Simulation summary

compound, space group, case, method, remark, result, measured
Co₂PtSiGe, "Amm2, No. 38", -, LDA, -, magnetic moment 0.00 μ_B/atom, -
Ga4Al3As7, R3, at 2 GPa, LDA, doubtful: the result may owe much to the strain of another method's geometry, harmonic average of the effective mass of holes over crystal directions 0.151 m₀, -
Tl₅Br₄I, "C2/m, No. 12", -, PBEsol, -, calculated bandgap 1.81 eV, -
spinel nickel germanate, -, +1.5% uniaxial strain parallel to [110], PBEsol, -, maximum spin magnetic moment on a single atom 1.542 Bohr magnetons; strain energy 1.372 meV per atom; uniaxial stress σ (positive in tension) 3.012 GPa, "unstrained Ni2GeO4 (cubic, Fd-3m): ordered moment = 2.2 μB (for Ni, 4.2 K)"